Mo₂WV₂ (R-3m), (10-11) facet, 10.8 Å slab by r2SCAN+rVV10 → density of states N(E) averaged over approximately E_F ± 0.2 eV 0.795 states/eV per atom
Ag₄Sr (I4/mmm), (100) facet, 4.3 Å slab by HSE06 hybrid DFT (remark: doubtful) → computed energy band gap 0.26 eV
chalcopyrite zinc tin arsenide by HSE06 hybrid DFT (remark: doubtful: the k-mesh, or the interpolation on it, may be too coarse) → computed widest DOS gap near the Fermi level E_F 0.764 eV, computed ε(lowest unoccupied) − ε(highest occupied) 0.764 eV [experimental value: band gap = 0.73 eV]
MgCa₄TeS₄ (Immm) by mBEEF (remark: doubtful: the cell and its end members may not have kept one structure) → energy relative to the composition-weighted average of Ca₄MgS₅ and Ca₄MgTe₅ in their Immm forms 48.50 meV/atom
Ti3Co2Cu (P-3m1), (10-10) surface, 14.5 Å film by BEEF-vdW → net spin moment 0.05 Bohr magnetons per atom
NbHf₄C₂N₃ (Cm), Cl_C defect (site 1 of 2), 1 out of 6 by HSE06 hybrid DFT → energy of substitution 3.56 eV
Al₄ZrHf (F-43m), V_Hf× defect, 24-atom supercell, elemental reference states by MACE-MPA-0 (machine-learned potential) → formation energy 2.57 eV
TiSi2-type Al₂Ru, Sb_Ru defect, 1 out of 8 by HSE06 hybrid DFT → computed ε(lowest unoccupied) − ε(highest occupied) 0.000 eV
Sn₂Pd₄YMg (R-3m), (11-20) facet, 6.9 Å slab by HSE06 hybrid DFT (remark: doubtful: it includes the strain energy of another functional's geometry) → surface energy γ 1.06 J/m^2
MgBa₅ (C2/m), (100) facet, 13.6 Å slab by DFT (PBEsol) → work function 2.46 eV
Al₃Ag₇ (Pm), Cd_Ag defect (site 3 of 7), 1 out of 28 by HSE06 hybrid DFT → density of states N(E) averaged over approximately E_F ± 0.4 eV 0.210 states/eV per atom
NiIr₃ (P4/mmm), (110) facet, 3.8 Å slab by HISS (remark: doubtful: it includes the strain energy of another functional's geometry) → surface energy γ 3.41 J/m^2
PbSn3TeSe3 (Amm2) by DFT (PBEsol) → calculated density 6.839 g cm⁻³, mean NN distance 2.956 Å, unit-cell parameter a 4.291 Å, cell length b 12.14 Å, unit cell dimension c 8.646 Å, mean bond length at the Te site for 6-fold coordination 3.115 Å
dihafnium sulfide (P6₃/mmc), (11-20) facet, 5.0 Å slab by BEEF-vdW → work function 3.74 eV
PdAg5 (Cmmm) by MS-B86bl → density of states N(E) averaged over approximately E_F ± 0.4 eV 0.277 states/eV per atom
In₃Ag₂ (C2/m), (100) facet, 9.0 Å slab by rev-vdW-DF2 (remark: doubtful) → density of states N(E) averaged over approximately E_F ± 0.2 eV 0.380 states/eV per atom
Ti₃Ta₅C₈ (C2/m), V_C× defect (site 2 of 3), 32-atom host supercell by DFT (PBEsol) → density of states N(E) averaged over approximately E_F ± 0.4 eV 0.301 states/eV per atom
YScCTe (P63mc), neutral C interstitial, 32-atom cell, from the pure elements by LAK (remark: doubtful: it includes the strain energy of another functional's geometry) → formation energy 0.69 eV
Ga₃Pt₄YLa₂ (C222), Pb_Ga defect (8-fold site), 1 out of 9 by BEEF-vdW → density of states N(E) averaged over approximately E_F ± 0.4 eV 0.652 states/eV per atom
Cu₄ZrMg₃ (R-3m) by r2SCAN+SOC → density of states N(E) averaged over approximately E_F ± 0.4 eV 0.417 states/eV per atom
CsCl-type RuV, Pd_V defect, x_Pd = 25% by SCAN → density of states N(E) averaged over approximately E_F ± 0.4 eV 0.858 states/eV per atom
RuTaTi₄ (C2/m), Zr_Ti defect (next to 1 Ru), 1 out of 24 by r2SCAN meta-GGA → density of states N(E) averaged over approximately E_F ± 0.4 eV 1.073 states/eV per atom
Au₂La, (110)-oriented film, t ≈ 8 Å, outermost Au atoms replaced with Cu by r2SCAN meta-GGA → work function 3.24 eV
ZnAg₂Sc (P4mm), (110) facet, 11.7 Å slab by HSE06 hybrid DFT → computed energy band gap 0.00 eV
copper mercury iodide (P-42m), S_I defect, 1 out of 16 by r2SCAN meta-GGA → computed ε(lowest unoccupied) − ε(highest occupied) 0.000 eV
Fe₁₂B₅Si (Immm), B_Fe× defect (14-fold site), 36-atom host supercell by r2SCAN meta-GGA (remark: doubtful: the cells may differ in a second way, such as a distortion that only some of them made, so their differences needn't come from the stated change) → mean outward displacement of first-shell atoms from the defect site 0.018 Å, maximum host-atom displacement 0.526 Å
AgHS (Aem2), P_S defect, 1 out of 8 by r2SCAN+D3(BJ) (remark: doubtful: it relaxed to a cell whose proportions differ from the given one's by over 8%) → total spin magnetic moment of the cell 0.111 μ_B, largest on-site spin moment 0.029 μ_B
Cd6STe5 (P3m1), Ga substituting for Cd (site 4 of 6), 1 in 18 by r2SCAN meta-GGA (remark: doubtful) → energy of substitution 1.11 eV
AlGa₆Mg (P4/mmm), V_Al× defect, 32-atom host supercell by DFT-LDA → density of states N(E) averaged over approximately E_F ± 0.4 eV 0.386 states/eV per atom
α-Bi₂SeO₅ by DFT-LDA → computed widest DOS gap near the Fermi level E_F 2.232 eV, computed ε(lowest unoccupied) − ε(highest occupied) 2.232 eV
Pd₂Ge (P31m), Ga_Pd defect (11-fold site), 1 out of 18 by PET-OMAD-S (machine-learned potential) → energy of substitution 0.53 eV
Zn₄CdSe₂Te₃ (Cm), (010) facet, 6.3 Å slab by vdW-DF2 → conduction band minimum below the vacuum level 4.25 eV